Computed values

Task: estimate the r2SCAN meta-GGA result for RbTlIn2Cl4 (P2/m).
Answer: minimum first-shell distance around In 3.206 Å and maximum first-shell In–neighbour separation r_max 3.221 Å

Q: What does r2SCAN meta-GGA give for InTaSe4 (P2/c, monoclinic) (under uniaxial strain of +2% in the [100] direction) (remark: doubtful)?
A: The minimum first-shell distance around In is 2.662 Å and the maximum first-shell In–neighbour separation r_max is 2.840 Å.

Q: What does r2SCAN meta-GGA give for In2GaAlP4 (Cm, monoclinic)?
A: The minimum first-shell distance around In is 2.505 Å and the maximum first-shell In–neighbour separation r_max is 2.557 Å.

Task: estimate the HSE06 hybrid DFT result for Al2InGa2As5 (Cm, monoclinic).
Answer: minimum first-shell distance around In 2.600 Å and maximum first-shell In–neighbour separation r_max 2.630 Å